Si-Si scission by OH⁻(aq) (Si model cluster: Si(SiH3)2F-SiH3), extra explicit waters: 3, etchant: 1 M, mechanism: associative; ωB97M-V/SMD//B3LYP-D4 (remark: this method missed its lab check); electronic energy of the reactant complex relative to the separated reactants: -40.4 kJ/mol; electronic energy of the first transition state relative to the separated reactants (Si-O forms and H transfer): -41.3 kJ/mol; electronic energy of the first intermediate relative to the separated reactants (adduct): -88.3 kJ/mol; electronic energy of the second intermediate relative to the separated reactants (with the bond broken and a new group on the center): -58.6 kJ/mol; electronic energy of the third transition state relative to the separated reactants (H transfer): -53.0 kJ/mol; electronic energy of the product complex relative to the separated reactants: -167.7 kJ/mol
bare α-quartz SiO2(0001), closed by siloxane bridges, band of the skeletal bend at N bonded to two C and Hf (mixed with the skeletal bend at Hf bonded to three N and O; 3 modes per cell) at the reacting site after the step Hf(NEtMe)4 → Hf(NEtMe)3* + NEtMe*, 1.4 nm² cell; r2SCAN+rVV10 (remark: such values missed their lab check in r2SCAN+rVV10; the product may have lower forms); harmonic wavenumber (intensity-weighted mean): 408 cm-1; harmonic wavenumber with D in place of H: 361 cm-1
H-transfer step from adsorbed CH2OH to the Ru(0001) surface, CH2OH* → HCHO* + H*; rev-vdW-DF2 (remark: this method missed its lab check); activation barrier from the adsorbed reactant: 0.71 eV
antipolar Pbca-HfO2 with 6.25% of the host cations replaced by gadolinium and 6.25% by tantalum, relaxed lattice parameters and positions (zero stress), one Hf28Gd2Ta2O64 SQS, no configurational averaging; DFT (r2SCAN) (remark: not checked against measurements); energy relative to the polar Pca21 phase: -15.4 meV per formula unit
melt-quenched amorphous InGaZnO4 (quench rate 270 K/ps), In atom (with a share of the trapped electrons; neighbours O at 2.19 and 2.21 Å; nearest metal Zn at 3.09 Å; 3.0 Å from the defect) at interstitial H (charge -1; as a hydroxyl; nearest metals Ga at 2.6 Å, Zn at 2.6 Å, Ga at 2.7 Å, Zn at 2.7 Å and In at 3.0 Å); DFT (r2SCAN) (remark: such values missed their lab check, which had only other elements; a learned potential made the glass; it may ionize in a larger cell; metals trap two of the electrons, and in HSE06 such forms are almost never as stable as charge +1; includes a lasting rearrangement of the glass; the sign means little, as η is near 1); quadrupole coupling C_Q of ¹¹⁵In: -351 MHz; field-gradient asymmetry η: 0.98
H-transfer step from adsorbed CHCH2OH to the Co(0001) surface, CHCH2OH* → CCH2OH* + H*; rev-vdW-DF2; C-H distance in the transition state (breaking bond): 1.56 Å; magnitude of the transition state's imaginary frequency (rigid slab): 669 cm-1; net Bader charge on the adsorbate in the transition state: -0.49 e; zero-point correction to the forward barrier: -0.11 eV
Si(100)-(2×1):H with one H bonded to each Si of every dimer, band of the Si-Si stretch of Si bonded to C, two Cl and Si (mixed with the symmetric Si-Cl stretch of Cl bonded to Si; motion of the slab's own bonds; one mode per cell) at the reacting site after the step Si-H* + Si(nPr)Cl3 → Si-Si(nPr)Cl2* + HCl, cell area 1.2 nm²; DFT (PBEsol) (remark: the product may have lower forms); harmonic wavenumber: 431 cm-1
surface reaction HI* + Br* → HBr* + I* on the W(110) surface; harmonic transition-state theory on r2SCAN+rVV10//rev-vdW-DF2 (remark: the same calculation in rev-vdW-DF2 missed its lab check on barriers); log10 of the forward rate constant in s⁻¹ (200 °C, per site at unit coverages): 10.2; log10 of the forward rate constant in s⁻¹ (300 °C, per site at unit coverages): 10.6; log10 of the forward rate constant in s⁻¹ (400 °C, per site at unit coverages): 10.8; log10 of the backward rate constant in s⁻¹ (300 °C, per site at unit coverages): 11.2
organosilicate glass (SiCOH) with 25% of its bridges as Si-CH2-Si (Si32C16O48H32 model), reaction Si-C + NH3 → Si-NH2 + H-C of one molecule with one Si-C bond, transition state for one representative 1.85 Å Si–C bond, attacked Si coordinated by 2 O and 2 C, leaving C by 2 H and 2 Si at 110°, 110° and 111° to that bond; r2SCAN+rVV10 (remark: the glass is a bond-switching model); Bader charge of the attacked Si: 3.06 e; Bader charge of the leaving C: -1.30 e; Bader charge of the molecule's N: -1.49 e; Bader charge of the transferred H: 0.38 e
gas-phase dissociative electron attachment e⁻ + TaCl3(OiPr) → TaCl3 + OiPr⁻; r2SCAN-D4//ωB97X-D3(BJ) (remark: not checked against measurements; a ground state's spin is unsure); thermochemical threshold energy at 0 K: 2.90 eV
a shorted capacitor of polar (Pca21) Hf0.5Zr0.5O2 (001) between Co-ended CoSi2(001) electrodes, 8 cation planes thick, ordered alloy, fluorite-type CoSi2 strained to fit the film, abrupt single-domain model, polarization counted from cubic fluorite; r2SCAN+rVV10 (remark: not checked against measurements; the electrode is strained by up to 5.1%); out-of-plane polarization in the film's middle as a share of the bulk's: 125 %
CoSi2 (cobalt disilicide) (space group Fm-3m), point defect Mn_Co; DFT (r2SCAN) (remark: not checked against measurements); solution energy (against bulk Mn and bulk Co): 1.37 eV
bare rutile SnO2(110), recoil ejection of O from the surface, outermost surface O, 2-fold coordinated to Sn, kicked straight out along the normal, lateral cell area 1.29 nm², 0 K; HSE06 on r2SCAN geometries (remark: not checked against measurements; not converged with the k-mesh); frozen-atom removal energy (to take neutral O far away with every atom frozen): 5.29 eV
polar orthorhombic (Pca21) ZrO2 with Sn on 12.5% of the cation sites, stress-free, one quasi-random Zr28Sn4O64 cell, uniform polarization reversal with the polar and spacer layers swapping roles; DFT (PBEsol) (remark: not checked against measurements); energy of the reversed state relative to the start, with the dopants left in place: 0.7 meV per formula unit; spontaneous polarization (half the charge switched along c): 49.1 μC/cm²
Mo (molybdenum) (space group Im-3m), step edge parallel to [1-10] between (110) terraces, no reconstruction, monolayer-high; RPBE on rescaled PBEsol geometries (remark: not checked against measurements; not resolved from the numerical error); step-step repulsion coefficient A (in an energy per length of A/w² for terraces of width w): -346 meV Å
an N dangling bond (backed by two Si) with S in place of the N near the interface of SiO2 on Si3N4, 6.0 Å into the amorphous Si3N4 from interface 2; DFT (r2SCAN) (remark: one site in one model; one charge is only metastable; the glass itself may hold the carrier; the same calculation in HSE06 missed its lab check); transition level above valence band of amorphous Si3N4 (+2/+1): -0.71 eV; transition level above valence band of amorphous Si3N4 (+1/0): -0.29 eV
Al(MeCp) adsorbed on Al/Sc-terminated Al3Sc(111); detailed balance with unit sticking on RPBE//rev-vdW-DF2 (remark: the same calculation in rev-vdW-DF2 missed its lab check on binding energies); log10 of the desorption rate constant in s⁻¹ (200 °C): 4.5; log10 of the desorption rate constant in s⁻¹ (300 °C): 6.6; log10 of the desorption rate constant in s⁻¹ (400 °C): 8.0
gaseous Ge(OH)(dmap), name: (1-dimethylamino-2-propoxo)(hydroxo)germanium; r2SCAN-D4//ωB97X-D3(BJ) (remark: not checked against measurements); vertical ionization energy: 7.96 eV; adiabatic ionization energy: 7.39 eV
Al (space group Fm-3m), vacancy of Al; RPBE (remark: the same calculation in PBEsol missed its lab check); relaxation volume: -5.4 Å³; slope of the formation energy with tensile biaxial strain in the (111) plane: 28 meV/%; slope of the formation energy with tensile strain under uniaxial stress along [100]: 7 meV/%
non-crystalline In–Ga–Zn oxide with [In]:[Ga]:[Zn] = 1:2:1, O atom (bonded to 1 In, 1 Ga and 2 Zn at 1.92 to 2.41 Å), no defects, quench #4; HSE06 on r2SCAN geometries (remark: such values missed their lab check; a learned potential made the glass); quadrupole coupling C_Q of ¹⁷O: 1.98 MHz
amorphous HfO2 with 6.7 OH per 100 Å² of surface, reaction [C4H10O3P]H* + HfCl4 → [C4H10O3P]HfCl3* + HCl at a full inhibitor layer of butylphosphonic acid (bound by BuPO3H2 + OH* → PC4H10O3* + H2O; 3.3 per nm²), surface cell area 1.19 nm², p = 10 Pa; transition-state theory on HSE06-D3(BJ)//r2SCAN+rVV10 (remark: not checked against measurements; an unconfirmed saddle; one patch of a glass that a learned potential made; the separated products may be too high; with estimated vibrations); log10 of the net rate per site in s⁻¹, ignoring competing reactions (150 °C): 4.2; log10 of the net rate per site in s⁻¹, ignoring competing reactions (250 °C): 4.1; log10 of the net rate per site in s⁻¹, ignoring competing reactions (350 °C): 4.1
the reaction AlCl2* → AlCl* + Cl* on Al-terminated Al3Ta(110); harmonic transition-state theory on rev-vdW-DF2 (remark: this method missed its lab check on barriers); log10 of the forward rate constant in s⁻¹ (200 °C): 7.3; log10 of the forward rate constant in s⁻¹ (300 °C): 8.2; log10 of the forward rate constant in s⁻¹ (400 °C): 8.9; log10 of the backward rate constant in s⁻¹ (300 °C, per site at unit coverages): 12.7
tetragonal zirconia, point defect Mn_i; DFT (r2SCAN) (remark: this charge state isn't settled); Bader charge of the Mn atom (defect charge 0): 0.85 e; Bader charge of the Mn atom (defect charge -1): 0.77 e
a shorted capacitor of polar (Pca21) HfO2 (001) between Si-ended NiSi2(001) electrodes, 8 cation planes thick, fluorite-type NiSi2 strained to fit the film, abrupt single-domain model, polarization counted from cubic fluorite; LDA on r2SCAN+rVV10 geometries (remark: not checked against measurements; the electrode is strained by up to 6.7%; an electrode reconstructed); out-of-plane electric field in the film (negative if it opposes the polarization): -0.8 MV/cm
gas-phase reaction ZrCp(NMe2)3 + H2O → Zr(NMe2)3(OH) + CpH; r2SCAN-D4//PBE0-D3(BJ) (remark: not checked against measurements); reaction enthalpy at 298 K: 20.0 kJ/mol
vapor-phase conversion of AlCl3 and Si2H6 into AlHCl2 and SiH3SiH2Cl by exchange of ligands; ωB97M-V//ωB97X-D3(BJ) (remark: not checked against measurements); activation enthalpy at 298 K (from separated reactants, singlet path): 61.7 kJ/mol
polar orthorhombic Hf0.5Zr0.5O2 with Ce substituting for 6.25% of the cations, film orientation (111), biaxial strain +2%, alloy model: one Hf15Zr15Ce2O64 SQS, domain state: single, tensor axes: 1 = long axis, 3 = P direction from the fluorite reference; DFT (LDA) (remark: not checked against measurements); piezoelectric constant d33,f of a clamped film (along its normal): -0.97 pm/V
single silicon atom on the (110) face of tantalum; r2SCAN+rVV10 (remark: not checked against measurements); adsorption energy from the free atom (negative if bound): -5.776 eV
gas-phase dissociation GaMe2(O2CH) → GaMe2 + O2CH; PBE0-D3(BJ)//ωB97X-D3(BJ) (remark: not checked against measurements); bond dissociation energy at 0 K: 4.87 eV
the reaction NH* → H* + N* on Rh(111) precovered with 4.0 C per nm², 1.01 nm² cell; rev-vdW-DF2 (remark: this method missed its lab check on clean surfaces' barriers); reverse activation barrier from the separately adsorbed products: 0.85 eV; energy of the transition state less that on the clean surface, both relative to the gas: 0.36 eV
wurtzite GaN alloyed with Lu at 16.7% of the cation sites, (0001) film, +2% epitaxial strain, one Ga40Lu8N48 SQS supercell; DFT (PBEsol) (remark: not checked against measurements); static permittivity perpendicular to c (at fixed strain): 11.24; static permittivity along c (at fixed strain): 13.23
beta-silicon nitride, point defect Si_i, charge -1, spin 1/2, about Cs symmetry, nucleus: Si with 4 N at 1.83 to 1.84 Å and 1 Si at 2.28 Å, 2.28 Å from the atom with the most spin; hybrid DFT (HSE06) (remark: the isotropic part lacks core polarization); principal ²⁹Si hyperfine value (smallest in size): 20.0 MHz; principal ²⁹Si hyperfine value (middle in size): 20.2 MHz; principal ²⁹Si hyperfine value (largest in size): 22.4 MHz